Computed values

Compound	Method	Remark	Reaction energy (each species adsorbed separately) [eV]
Co(CH<sub>3</sub>CH(CH<sub>3</sub>)NCHCHNC(CH<sub>3</sub>)CH<sub>3</sub>)* → Co* + CH<sub>3</sub>CH(CH<sub>3</sub>)NCHCHNC(CH<sub>3</sub>)CH<sub>3</sub>* on CoAl(110) (mixed Al/Co termination)	optB88-vdW//rev-vdW-DF2	this method puts whole depositions too far uphill; the program warned about an electronic state	-0.23